Calculated properties

Compound; Symmetry; Functional; Magnetic moment [μB per atom]
In3AlSb4; P-43m; r²SCAN+rVV10; 0.0
Ti3As4O12; Ccc2; DFT-HSE06; 0.0